[r2SCAN, harmonic] Y3InN2 [P63/mmc], element: In, at: M: RMS displacement of In along one axis at 0 K (r2SCAN) = 0.0452 Å, RMS displacement of In along one axis at 298 K (r2SCAN) = 0.116 Å